| formula | symmetry | system | method | remark | result |
|---|---|---|---|---|---|
| In7AlP4As4 | Cm | substitutional Se impurity at the P site (site 2 of 4), 1 in every 12 substituted | r2SCAN | - | a-axis length 7.336 angstrom; b 4.233 angstrom; lattice parameter c 27.62 angstrom; average distance from the dopant site to its 4 nearest neighbors 2.736 angstrom; relative change in volume per atom 1.254 % |
| InGaAl2N4 | C2/m | neutral Ga-on-In antisite, 32-atom cell, from the pure elements | optB88-vdW | doubtful: it includes the strain energy of another functional's geometry | ΔEf -1.34 eV |
| (11-20) TiTa6Nb2 surface | P-3m1 | slab thickness = 9.2 Å | HSE06 | - | calculated bandgap 0.00 eV |
| Na3AsS4 (sodium thioarsenate) | Pmn2_1 | - | r2SCAN | - | calculated bandgap 2.71 eV |
| In2Ga3BAs6 | Pm | - | r2SCAN | doubtful: the gap is so narrow that the bands may be crossed or inverted | calculated bandgap 0.12 eV |
| (10-10) PbSnS2 surface | P-3m1 | slab thickness = 8.3 Å | r2SCAN+rVV10+SOC | doubtful: it includes the strain energy of another functional's geometry | specific surface energy 0.44 J/m^2 |
| Cu2ZnI4 | I-42m | - | MS-PBEl | - | direction-averaged hole mass mh (harmonic mean) 0.733 mₑ |
| (0 1 0) Ge9C surface | Cm | slab thickness = 7.7 Å | PET-OMAD-S (machine-learned potential) | - | specific surface energy 0.95 J/m^2 |